| Formula | Symmetry | Theory | Result |
|---|---|---|---|
| CaMnFeC2 | I-4m2 | DFT-r2SCAN | compression modulus 119 GPa |
| V3O5F | P-1 | DFT-HSE06 | max abs(m) in V atomic spheres 1.53 Bohr magnetons |